Computed values

Calculations on KLiS in P4/nmm with r²SCAN yield a highest zone-centre line's slope with pressure of 10.09 cm⁻¹ per GPa, a highest zone-centre line's Grüneisen parameter of 0.76, a highest Raman-active line's slope with pressure of 15.16 cm⁻¹ per GPa, a least Grüneisen parameter of a zone-centre line above 50 cm⁻¹ of 0.76, a bulk modulus under hydrostatic pressure of 31 GPa and a highest vibration at Γ, without the longitudinal shift of 408 cm⁻¹.